Calculated properties

Crystal	System	Functional	Remark	Result
gas-phase reaction CH3N(CH3)CHCHN(CH3)CH3 → CH3N(CH3)CCH + HN(CH3)2	-	ωB97M-V//PBE0-D3(BJ)	not checked against measurements	reaction enthalpy at 298 K 156.1 kJ/mol
gas-phase oxidative addition WCp2 + HCl → WHCp2Cl	-	PBE0-D3(BJ)//ωB97X-D3(BJ)	the same calculation in ωB97M-V missed its lab check on transition metals' reaction enthalpies; strong spin-orbit coupling is left out	reaction enthalpy at 298 K -220.1 kJ/mol
bimolecular gas-phase insertion step SiCl2 + SiH2Cl2 → SiH2ClSiCl3	-	CCSD(T)//ωB97X-D3(BJ)	-	reaction enthalpy at 298 K -134.0 kJ/mol
the gas-phase reaction Ti(NMe2)4 + HF → TiF(NMe2)3 + HNMe2	-	ωB97M(2)//PBE0-D3(BJ)	not checked against measurements	reaction enthalpy at 298 K -109.9 kJ/mol
gas-phase reaction Si(NHMe)4 → SiH(NHMe)3 + HN=CH2	-	r2SCAN-D4//PBE0-D3(BJ)	not checked against measurements	reaction enthalpy at 298 K 184.3 kJ/mol
gas-phase reaction SbH2(OMe) → SbH + MeOH	-	ωB97M-V//PBE0-D3(BJ)	not checked against measurements	reaction enthalpy at 298 K 94.1 kJ/mol; Gibbs energy of reaction at 298 K and 1 bar 52 kJ/mol; Gibbs energy of reaction at 500 K and 1 bar 23 kJ/mol; Gibbs energy of reaction at 700 K and 1 bar -5 kJ/mol
the gas-phase protolysis RhCl3 + N2H4 → Rh(NH2NH)Cl2 + HCl	-	r2SCAN-D4//ωB97X-D3(BJ)	the same calculation in ωB97M-V missed its lab check on transition metals' reaction enthalpies; a ground state's spin is unsure	reaction enthalpy at 298 K -101.1 kJ/mol
gas-phase reaction Zr(N(CH3)2)4 + SiH(NH2)3 → ZrH(N(CH3)2)3 + Si(NH2)3(N(CH3)2)	second reactant: a molecular model of a hydride on nitride; surface modeled: silicon nitride	PW6B95-D3(BJ)//ωB97X-D3(BJ)	not checked against measurements	reaction enthalpy at 298 K 24.5 kJ/mol
gas-phase reaction InEt3 + HF → InEt2F + C2H6	-	ωB97M-V//PBE0-D3(BJ)	not checked against measurements	reaction enthalpy at 298 K -125.0 kJ/mol; Gibbs energy of reaction at 298 K and 1 bar -127 kJ/mol; Gibbs energy of reaction at 500 K and 1 bar -129 kJ/mol; Gibbs energy of reaction at 700 K and 1 bar -131 kJ/mol
gas-phase reaction Ga(NHtBu)3 → Ga(NH2)(NHtBu)2 + Me2C=CH2	-	r2SCAN-D4//PBE0-D3(BJ)	not checked against measurements	reaction enthalpy at 298 K 60.2 kJ/mol
gas-phase reaction La(tBu)3 → LaH(tBu)2 + Me2C=CH2	-	r2SCAN-D4//PBE0-D3(BJ)	not checked against measurements	reaction enthalpy at 298 K 104.2 kJ/mol
gas-phase reaction Ta(OtBu)5 → Ta(OH)(OtBu)4 + Me2C=CH2	-	PBE0-D3(BJ)	not checked against measurements	reaction enthalpy at 298 K 67.6 kJ/mol; reaction entropy at 298 K and 1 bar 204 J/(mol K)